With PBE0-D3(BJ)//ωB97X-D3(BJ), we obtain for the gas-phase dissociative electron attachment e⁻ + Ph → C6H4⁻ (SMILES c1ccccc#1) + H (parent molecule: phenyl radical) (remark: not checked against measurements) a reaction threshold energy from thermochemistry at 0 K of 2.95 eV.
Calculations on the band of the Si-N stretch of NH2 bonded to Si (mixed with the motion of the slab's own bonds; 2 modes per cell) at the reacting site before the step N-H* + SiMe2(NMe2)2 → N-SiMe(NMe2)2* + CH4 on β-Si3N4(0001) with 6.0 NH2 and 6.0 NH per nm² (1.5 nm² cell) with r2SCAN+rVV10 (remark: such values missed their lab check in r2SCAN+rVV10) yield a harmonic wave number of the lowest-energy mode in the band of 834 cm-1, a maximum harmonic wavenumber among the band's modes of 842 cm-1, a harmonic wavenumber for polarization perpendicular to the surface of 842 cm-1 and a harmonic frequency for in-plane polarization of 836 cm-1.
Calculations on wurtzite GaN alloyed with Er at 33.3% of the cation sites (fully relaxed, single Ga32Er16N48 SQS, single domain) with r2SCAN+rVV10 (remark: this method missed its lab check) yield a d33 of 15.3 pm/V, a d31 of -6.6 pm/V, a d15 of -5.1 pm/V and a clamped-film piezoelectric coefficient d33,f along c of 8.16 pm/V.
With HSE06//r2SCAN+rVV10, we obtain for the reaction OH(surface) + HCl(g) → Cl(surface) + H2O(g) on α-cristobalite SiO2(101) with 4.9 single silanols per nm², after replacing 4.9 OH per nm² by Cl (1.63 nm² cell) (remark: not checked against measurements) an average reaction energy from zero to this coverage of 0.19 eV and an avg. reaction energy, initial coverage 3.7 nm⁻², final coverage as stated of 0.21 eV.
Calculations on the gas-phase ion-pair formation e⁻ + Ir(EtCp)2 → Ir(EtCp)⁺ + EtCp⁻ + e⁻ with B2GP-PLYP-D3(BJ)//ωB97X-D3(BJ) (remark: not checked against measurements) yield a reaction threshold energy from thermochemistry at 0 K of 9.36 eV.
With RPBE//rev-vdW-DF2, we obtain for the reaction Mo(NH2)(Cp)* → MoCp(NH)* + H* on Mo/N-terminated β-Mo2N(001) (remark: this method puts whole depositions too far uphill) a reaction energy with each species adsorbed separately of -0.42 eV.
With harmonic transition-state theory on optB88-vdW//rev-vdW-DF2, we obtain for splitting of chemisorbed CH2N into adsorbed CH2 and a nitrogen adatom on Si-terminated NbSi2(10-12) (remark: the same calculation in rev-vdW-DF2 missed its lab check on barriers; the surface itself rearranges) a log10 kf(200 °C) in s⁻¹ of 4.0, a log10 kf(300 °C) in s⁻¹ of 5.6, a log10 kf(400 °C) in s⁻¹ of 6.7 and a log10 of the reverse rate constant in s⁻¹ at 300 °C, per site at unit coverages of 0.6.
Calculations on MoCl5 adsorbed on a full inhibitor layer of pentanenitrile (bound by BuCN → C5H8N* + ½ H2; 2.7 per nm²) on clean W(110) (1.48 nm² supercell) with r2SCAN+rVV10 yield a d_min(Cl_molecule–W_surface) of 2.79 angstrom, a precursor Mo height relative to the top of the undisturbed layer (highest heavy atom) of 1.8 angstrom and a Bader net charge of the adsorbate of -0.98 e.
Calculations on perovskite SrTiO3 with 1 Zr for Ti in 8 formula units (stress-free, space group R3, pseudocubic axes a ≤ b ≤ c) with LDA (remark: not checked against measurements) yield a lattice parameter along the a axis of 3.884 angstrom, a b-axis lattice constant of 3.884 angstrom, a length of lattice vector c of 3.884 angstrom, a V/Z of 58.58 Å3, a mean octahedron–anion–octahedron bond angle of 166.5 deg and a maximum angular distortion of the unit cell from 90° of 0.1 deg.
With HSE06 on r2SCAN geometries, we obtain for an O atom (bonded to 1 In, 1 Ga and 1 Zn; to 2 In, 1 Ga and 1 Zn without the defect; 2.18 Å from the defect) at an O vacancy holding one H (charge -1; as H on metal; the missing O was bonded to 2 In and 1 Ga; nearest metals In at 1.9 Å, Ga at 1.9 Å, In at 2.1 Å, Zn at 3.9 Å and Zn at 3.9 Å) in a-InGaZnO4 (low density, 5.53 g/cc) (remark: such values missed their lab check; a learned potential made the glass; metals trap two of the electrons, and in HSE06 such forms are almost never as stable as charge +1) a C_Q(¹⁷O) of 3.27 MHz.
With RPBE on r2SCAN+rVV10 geometries, we obtain for one Hf atom on free-standing monolayer 1H-MoSe2 with one Mo vacancy (remark: not checked against measurements; leaving the opening costs more) an energy barrier for passing through the monolayer from its lowest-energy site of 6.35 eV.
With ωB97M-V//ωB97X-D3(BJ), we obtain for gaseous W(CO)3(SMe2) (name: tricarbonyl(dimethyl sulfide)tungsten) (remark: not checked against measurements) an EA_ad of 1.20 eV.
With r2SCAN+rVV10, we obtain for an N atom (in C9H24HfN3; bonded to 2 C and Hf; one of 3 alike) of the adsorbed product of the step Si-H* + Hf(NEtMe)4 → Si-Hf(NEtMe)3* + HNEtMe on Si0.5Ge0.5(100)-2×1 with 1 ML of H (one on every dimer atom) (surface coverage 0.82 nm⁻²) (remark: one random arrangement of the alloy; the product may have lower forms) a bonded N–C distance of 1.45 angstrom, a bonded N–Hf distance of 2.00 angstrom and a height above the topmost non-hydrogen atom of the adsorbate-free surface of 3.0 angstrom.
With r2SCAN+rVV10, we obtain for strontium-doped HfO2, monoclinic P21/c polymorph, 3.12% cation-site substitution, 1.56% of O sites vacant as compensation (Hf31SrO63 SQS supercell, one configuration, matched to the polar phase's (111) plane at +1% biaxial strain, own lowest-energy orientation) a mean Born charge of strontium of 2.69 e, a mean Born charge of hafnium of 5.13 e and a mean Born charge of oxygen of -2.57 e.
Calculations on Zn on Si's site in diamond cubic Si [Fd-3m] (in its lowest form at each charge) with r²SCAN yield a minimum principal component of the elastic dipole tensor, charge state -1, Fermi level at the valence band maximum (positive for expansion) of -4.1 eV, a middle eigenvalue of the elastic dipole tensor, charge state -1, EF at the valence band maximum (positive for lattice expansion) of 3.4 eV and a most positive principal value of the elastic dipole tensor for charge state -1, Fermi level pinned at the VBM (positive for an expansive defect) of 3.4 eV.
Calculations on the gas-phase dissociative ionization e⁻ + Zn(OSiMe3)2 → Zn(OSiMe3) + OSiMe3⁺ (rearranged) + 2 e⁻ with r2SCAN-D4//ωB97X-D3(BJ) (remark: not checked against measurements) yield a reaction threshold energy from thermochemistry at 0 K of 10.39 eV.
With ωB97M-V/SMD//B3LYP-D4, we obtain for Si–N bond cleavage by F⁻ in the silicon nitride cluster model Si(NH2)F2-NH2 in aqueous solution (3 additional explicit waters, etchant concentration 1 mol/L, associative mechanism, alternative to the lowest-energy path located) (remark: this method missed its lab check; ωB97M-V's Si-N barriers are far below those from measured etch rates) a Gibbs energy of activation at 25 °C taken as the largest increase from the reactants or any preceding minimum of 53.1 kJ mol⁻¹.
Calculations on a surface Co atom (bonded to 7 Si, and to Ge of the adsorbate; 0.5 Å below the adsorbate-free surface's top heavy atom) beside reacted GeH4 (split into GeH2 (on Co and Si) and 2 × H (on Si)) on bare CoSi2(111), ending in a Si-Co-Si trilayer (coverage 0.91 per nm²) with PBEsol ΔSCF on r2SCAN+rVV10 geometries (remark: its lab check passed, but had no case like this; other products may be lower) yield a Co 2p3/2 core-level shift with respect to the substrate line of 0.08 eV.
Calculations on slip by 1/6[11-2] on the (111) plane in Cu3Au [Pm-3m] (slip between atomic layers 2.09 Å apart, 3% compression along the plane normal, energies as enthalpies at fixed normal stress) with RPBE on r2SCAN geometries (remark: not checked against measurements) yield a γ_usf with in-plane atomic positions held fixed and relaxation along the plane normal of 224 mJ/m² and a γ-surface energy at the full slip vector, atoms relaxed only perpendicular to the slip plane of 170 mJ/m².
With r2SCAN+rVV10, we obtain for a surface O atom (bonded to H and Al; level with the surface's top heavy atom; one of 2 alike) of a-Al2O3 with OH coverage of 7.2 nm⁻² (remark: one small patch, and a learned potential made the glass; the surface is metastable, as it has a lower form) a bonded O–H distance of 0.95 angstrom and a bonded O–Al distance of 1.71 angstrom.
Calculations on an In atom (bonded to 5 O; 3.46 Å from the defect) at interstitial H (charge +1; as a hydroxyl; nearest metals Ga at 2.5 Å, In at 2.7 Å, Ga at 2.9 Å, Ga at 3.2 Å and In at 3.2 Å) in amorphous In-Ga oxide (In:Ga = 3:1) with r²SCAN (remark: not checked against measurements; a learned potential made the glass; without the cell's charged background, about 0.2 eV higher per unit of positive charge; with the core hole its sign may differ) yield an initial-state contribution to the In 1s binding energy shift from the average over In atoms in the defect-free film of 0.04 eV and an In 1s BE shift (initial state only, same atom, defective minus pristine) of 0.07 eV.
Calculations on the gas-phase reaction Hacac → CH3CCC(CH3)O + H2O (Hacac: acetylacetone (enol)) with transition-state theory on ωB97M-V//PBE0-D3(BJ) with Lindemann falloff (remark: this method missed its lab check on main-group rates) yield a log10 of the rate constant in s⁻¹ at 300 °C in 100 Pa of N2 of -19.5.
Calculations on a C atom (in C5H5Ru; bonded to H, 2 C and Ru; one of 5 alike) of the adsorbed product of the step RuCp2 → Ru(C5H5)* + C5H5* on bare Cu(111) (coverage 1.14 per nm²) with r2SCAN ΔSCF on r2SCAN+rVV10 geometries (remark: its lab check passed, but had no case like this; the product may have lower forms) yield a C 1s BE (vs. EF, one-point calibration to experiment) of 284.58 eV.
Calculations on an O–vacancy defect pair (O(C)–V(Si)) in 3C-silicon carbide [F-43m] (3C polytype, charge +1, spin 3/2, about C3v symmetry, nucleus: Si with 4 C at 1.88 to 1.89 Å, 4.61 Å from the atom with the most spin, mean of 6 alike) with PBEsol on HSE06 geometries (remark: a state with opposed spins is lower; not HSE06's ground state; the isotropic part lacks core polarization) yield an isotropic HFCC of ²⁹Si of -2.13 MHz and an anisotropic HF interaction constant b for ²⁹Si (defined by A∥ = a + 2b) of -0.47 MHz.